Calculated properties

When the reaction Ru(PhEt)(chd)* + O* → Ru(cyclo[CH2CHCHCHCHCH])(PhEt)* + OH* on Ru(0001) (PhEt: ethylbenzene, chd: 1,3-cyclohexadiene) is calculated with harmonic transition-state theory on rev-vdW-DF2 (remark: this method missed its lab check on barriers), the log₁₀(k$_{1}$/s⁻¹), forward step, per site with θ = 1 for each adsorbed reactant, T = 200 °C is -7.0, the log₁₀(k$_{1}$/s⁻¹), forward step, per site with θ = 1 for each adsorbed reactant, T = 300 °C is -3.4, the log₁₀(k$_{1}$/s⁻¹), forward step, per site with θ = 1 for each adsorbed reactant, T = 400 °C is -1.0 and the log10 of the reverse rate constant in s⁻¹ at 300 °C, per site at unit coverages is -17.4. When HNMe2 adsorbed on aminated monoclinic HfO2(001), with 3.8 bridging NH2 and 3.8 bridging OH per nm² (coverage 0.95 per nm², intact) is calculated with rev-vdW-DF2//r2SCAN+rVV10 (remark: not checked against measurements; the surface is metastable, as it has a lower form), the E$_{ad}$ (negative values indicate attraction to the surface) is -0.70 eV. We ran r²SCAN on interstitial Ag in wurtzite GaN in P63mc (in the lowest form on its migration path) (remark: a rival form or path lies close; not checked against measurements) and found that its Ω$_{rel}$ for q = +1 with E$_{F}$ at the valence-band maximum is 19.9 Å³ and its ΔV$_{rel}$ (q = +1, E$_{F}$ = E$_{C}$) is 25.6 Å³. We ran r²SCAN on an O atom (bonded to 2 In and 2 Zn; 2.75 Å from the defect) at an O vacancy holding one H (charge +1; as H on metal; the missing O was bonded to 1 In and 2 Zn; nearest metals Zn at 1.8 Å, Zn at 1.9 Å, In at 2.8 Å, Zn at 2.8 Å and Zn at 3.3 Å) in amorphous indium gallium zinc oxide with an atomic ratio of In:Ga:Zn = 1:1:2 (remark: such values missed their lab check; a learned potential made the glass; the sign means little, as η is near 1) and found that its ¹⁷O quadrupole coupling constant (C_Q) is -2.87 MHz and its electric-field-gradient (EFG) asymmetry η is 0.95.